{"formula": "a 4-atom Nb cluster on Si(111), with one CH3 on each top Si atom", "case": "lowest form found, unreacted with the surface", "xc": "HSE06+D3(BJ)//r2SCAN+rVV10", "remark": "the same calculation in r2SCAN+rVV10 missed its lab check; an atom lies within the surface; includes the cost of raising sunken adatoms to the surface; rests on an intact structure that is metastable against reacting with the surface", "average adatom–adatom binding energy per atom of the cluster, isolated-adatom reference (positive = attractive) [eV]": 0.16}
{"formula": "reaction HI* → H* + I* on Ru(0001) precovered with 1.3 dmpd per nm²", "case": "1.59 nm² cell, dmpd: 2,4-dimethylpentadienyl", "xc": "RPBE//rev-vdW-DF2", "remark": "an adsorbed state may be short-lived; the saddle is mainly another motion than the bond's breaking", "Ea from the adsorbed reactant [eV]": 0.21}